Within r2SCAN+rVV10, K2LiSbBr6 in R-3 is found to have a magnitude of the Li quadrupole coupling constant of 0.013 MHz, a maximum lithium nuclear quadrupole resonance (NQR) frequency of 0.006 MHz, a zz component of the Sb electric-field-gradient tensor in its principal axis system of 0.56 ×10²¹ V/m², an EFG asymmetry parameter η at the Sb site of 0.00, a magnitude of the Sb quadrupole coupling constant of 7.32 MHz and a maximum antimony nuclear quadrupole resonance (NQR) frequency of 2.20 MHz.
Within r²SCAN, CrNbNi6 in Pmm2 is found to have a magnitude of the Cr quadrupole coupling constant of 5.17 MHz and a maximum chromium nuclear quadrupole resonance (NQR) frequency of 2.59 MHz.